Computed values

DFT-r2SCAN run on tetragonal CeCoGe (P4/nmm) finished: magnitude of the spin polarization at the Fermi level = 43 %
DFT-r2SCAN run on B2 MnNi (Pm-3m) finished: magnitude of the spin polarization at the Fermi level = 40 %
DFT-r2SCAN run on MnCoGe (Pnma) finished: magnitude of the spin polarization at the Fermi level = 84 %
r²SCAN+U run on Mo4O11 (Pmc21) finished: magnitude of the spin polarization at the Fermi level = 5 %
DFT-r2SCAN run on orthorhombic calcium ferrate(IV) (remark: the magnetic order is undecided) finished: magnitude of the spin polarization at the Fermi level = 2 %